We ran r2SCAN on trigonal Sn6NiSr2 (P-3m1, No. 164) and found that its reflectance (450 nm) is 61 %, its reflectance (550 nm) is 61 %, its reflectance (633 nm) is 63 % and its reflectance (650 nm) is 63 %.
We ran r2SCAN on trigonal Zn2Au2AgSc (P-3m1, No. 164) and found that its reflectance (450 nm) is 50 %, its reflectance (550 nm) is 59 %, its reflectance (633 nm) is 64 % and its reflectance (650 nm) is 66 %.
When orthorhombic AlGa2Ca (Pnma, No. 62) is calculated with r2SCAN, the reflectance (450 nm) is 57 %, the reflectance (550 nm) is 54 %, the reflectance (633 nm) is 51 % and the reflectance (650 nm) is 51 %.
We ran r2SCAN on rhombohedral Ga4Ir2RhBa (R-3m, No. 166) and found that its reflectance (450 nm) is 44 %, its reflectance (550 nm) is 52 %, its reflectance (633 nm) is 48 % and its reflectance (650 nm) is 47 %.
We ran r2SCAN on cubic uranium trisilicide (Pm-3m, No. 221) and found that its reflectance (450 nm) is 55 %, its reflectance (550 nm) is 58 %, its reflectance (633 nm) is 59 % and its reflectance (650 nm) is 61 %.
When tetragonal RhRuBa2Si2 (P-4m2, No. 115) is calculated with r²SCAN+rVV10, the reflectance (450 nm) is 42 %, the reflectance (550 nm) is 30 %, the reflectance (633 nm) is 34 % and the reflectance (650 nm) is 38 %.
When tetragonal AlZnCu2Pt2Ti2 (P-4m2, No. 115) is calculated with r2SCAN, the reflectance (450 nm) is 40 %, the reflectance (550 nm) is 48 %, the reflectance (633 nm) is 55 % and the reflectance (650 nm) is 55 %.
When A15 V3Sb (Pm-3n) is calculated with r2SCAN, the reflectance (450 nm) is 61 %, the reflectance (550 nm) is 61 %, the reflectance (633 nm) is 64 % and the reflectance (650 nm) is 64 %.
We ran r2SCAN on orthorhombic AgPt5Y6 (Immm, No. 71) and found that its reflectance (450 nm) is 31 %, its reflectance (550 nm) is 43 %, its reflectance (633 nm) is 52 % and its reflectance (650 nm) is 54 %.
We ran r²SCAN+rVV10 on monoclinic La4AsPS2 (P2/m, No. 10) and found that its reflectance (450 nm) is 28 %, its reflectance (550 nm) is 24 %, its reflectance (633 nm) is 15 % and its reflectance (650 nm) is 13 %.
When monoclinic BiSc6Sb5 (C2/m, No. 12) is calculated with r²SCAN+rVV10, the reflectance (450 nm) is 45 %, the reflectance (550 nm) is 44 %, the reflectance (633 nm) is 45 % and the reflectance (650 nm) is 45 %.
We ran r2SCAN on monoclinic GaZnPd6Ba2 (C2/m, No. 12) and found that its reflectance (450 nm) is 52 %, its reflectance (550 nm) is 52 %, its reflectance (633 nm) is 49 % and its reflectance (650 nm) is 48 %.
When orthorhombic Ni6GeSb (Pmm2, No. 25) is calculated with r2SCAN, the reflectance (450 nm) is 43 %, the reflectance (550 nm) is 53 %, the reflectance (633 nm) is 58 % and the reflectance (650 nm) is 60 %.
We ran r2SCAN on cubic Ir6RhSc (Fm-3m, No. 225) and found that its reflectance (450 nm) is 70 %, its reflectance (550 nm) is 74 %, its reflectance (633 nm) is 74 % and its reflectance (650 nm) is 74 %.
When monoclinic Ru2Sc2C3 (C2/m, No. 12) is calculated with r2SCAN, the reflectance (450 nm) is 46 %, the reflectance (550 nm) is 49 %, the reflectance (633 nm) is 49 % and the reflectance (650 nm) is 49 %.
When Sc2Mg2Au3 (R-3m) is calculated with r2SCAN, the reflectance (450 nm) is 56 %, the reflectance (550 nm) is 54 %, the reflectance (633 nm) is 63 % and the reflectance (650 nm) is 64 %.
When monoclinic ScLa2CaTe4 (P2/m, No. 10) is calculated with r²SCAN+rVV10, the reflectance (450 nm) is 21 %, the reflectance (550 nm) is 12 %, the reflectance (633 nm) is 14 % and the reflectance (650 nm) is 15 %.
When monoclinic Zn8AuAg2 (C2/m, No. 12) is calculated with r2SCAN, the reflectance (450 nm) is 76 %, the reflectance (550 nm) is 74 %, the reflectance (633 nm) is 73 % and the reflectance (650 nm) is 73 %.
We ran r2SCAN on orthorhombic AlIr4Sc3 (Pmmm, No. 47) and found that its reflectance (450 nm) is 40 %, its reflectance (550 nm) is 49 %, its reflectance (633 nm) is 54 % and its reflectance (650 nm) is 55 %.
We ran r2SCAN on tetragonal Au2AgMg3Sc2 (P-4m2, No. 115) and found that its reflectance (450 nm) is 39 %, its reflectance (550 nm) is 46 %, its reflectance (633 nm) is 51 % and its reflectance (650 nm) is 53 %.
We ran r2SCAN on CaB4 (P4/mbm) and found that its reflectance (450 nm) is 27 %, its reflectance (550 nm) is 28 %, its reflectance (633 nm) is 28 % and its reflectance (650 nm) is 29 %.
We ran r2SCAN on tetragonal Cu4CaSi2 (I4/mcm, No. 140) and found that its reflectance (450 nm) is 45 %, its reflectance (550 nm) is 42 %, its reflectance (633 nm) is 42 % and its reflectance (650 nm) is 44 %.
We ran r2SCAN on tetragonal Ga2Rh2Y (I4/mmm, No. 139) and found that its reflectance (450 nm) is 48 %, its reflectance (550 nm) is 56 %, its reflectance (633 nm) is 55 % and its reflectance (650 nm) is 55 %.
We ran r2SCAN on rhombohedral Ga4Ir3 (R-3m, No. 166) and found that its reflectance (450 nm) is 49 %, its reflectance (550 nm) is 51 %, its reflectance (633 nm) is 46 % and its reflectance (650 nm) is 45 %.
When hexagonal InYCa (P6_3/mmc, No. 194) is calculated with r2SCAN, the reflectance (450 nm) is 45 %, the reflectance (550 nm) is 50 %, the reflectance (633 nm) is 62 % and the reflectance (650 nm) is 61 %.
When CaRh2Si (P63/mmc) is calculated with r2SCAN, the reflectance (450 nm) is 56 %, the reflectance (550 nm) is 62 %, the reflectance (633 nm) is 60 % and the reflectance (650 nm) is 60 %.
When tetragonal Rh5TiMg2B2 (P4/mbm, No. 127) is calculated with r2SCAN, the reflectance (450 nm) is 51 %, the reflectance (550 nm) is 48 %, the reflectance (633 nm) is 46 % and the reflectance (650 nm) is 46 %.
When monoclinic Ag2Sr3Sb4 (C2/m, No. 12) is calculated with r²SCAN+rVV10, the reflectance (450 nm) is 43 %, the reflectance (550 nm) is 37 %, the reflectance (633 nm) is 39 % and the reflectance (650 nm) is 40 %.
We ran r2SCAN on rhombohedral Ni2Ca3 (R-3, No. 148) and found that its reflectance (450 nm) is 56 %, its reflectance (550 nm) is 53 %, its reflectance (633 nm) is 53 % and its reflectance (650 nm) is 54 %.
When rhombohedral Ni4Sc3Y (R-3m, No. 166) is calculated with r2SCAN, the reflectance (450 nm) is 40 %, the reflectance (550 nm) is 39 %, the reflectance (633 nm) is 44 % and the reflectance (650 nm) is 47 %.
When La3Al2Si2 (C2/m) is calculated with r2SCAN, the reflectance (450 nm) is 49 %, the reflectance (550 nm) is 52 %, the reflectance (633 nm) is 49 % and the reflectance (650 nm) is 50 %.
When Ti2NiCu (P4/mmm) is calculated with r2SCAN, the reflectance (450 nm) is 44 %, the reflectance (550 nm) is 39 %, the reflectance (633 nm) is 39 % and the reflectance (650 nm) is 41 %.